{"formula": "MoPt2-type VPt2", "sg": "Immm", "xc": "PET-OMat-S (machine-learned potential)", "remark": "without LO-TO splitting", "ω_max(Γ) [cm⁻¹]": 220}